Calculated properties

1. Co$_{3}$Ag$_{2}$Cu$_{2}$ (space group I4mm), (1 0 0) face, 4.0 Å film: BLYP net magnetization 0.7 μ_B/atom
2. IrRuCo$_{2}$Ni$_{4}$Al$_{8}$ (space group Fmm2): MS-B86bl (remark: doubtful) net magnetization 0.1 μ_B/atom